short-circuited ZrN(111)/GaN(0001)/ZrN(111) capacitor with a wurtzite film and Zr-terminated electrodes, 8 cation planes thick, rock-salt ZrN strained to fit the film, abrupt single-domain model, at the interface that the polarization points toward | r2SCAN+rVV10 (remark: not checked against measurements; the film reconstructed here) | number of contacts from film N to electrode Zr, normalized by interface area: 34.2 per nm² | shortest distance from a film nitrogen atom to an electrode zirconium atom: 2.40 Å | avg. contact length, film N to electrode Zr: 2.40 Å | number of contacts from film Ga to electrode Zr, normalized by interface area: 34.2 per nm² | shortest distance from a film gallium atom to an electrode zirconium atom: 3.13 Å | avg. contact length, film Ga to electrode Zr: 3.13 Å
wurtzite Al₀.₆₇Sc₀.₃₃N(0001) capacitor with Zr-terminated ZrB₂(0001) electrodes under short-circuit boundary conditions, 8 cation planes thick, ordered alloy with zigzag chains of the rarer cation, AlB2-type ZrB2 strained to fit the film, abrupt single-domain model, at the interface that the polarization points away from | r2SCAN+rVV10 (remark: not checked against measurements) | number of contacts from film N to electrode Zr, normalized by interface area: 32.6 per nm² | shortest distance from a film nitrogen atom to an electrode zirconium atom: 2.41 Å | avg. contact length, film N to electrode Zr: 2.54 Å | number of contacts from film Al to electrode Zr, normalized by interface area: 21.7 per nm² | shortest distance from a film aluminum atom to an electrode zirconium atom: 2.97 Å | avg. contact length, film Al to electrode Zr: 3.00 Å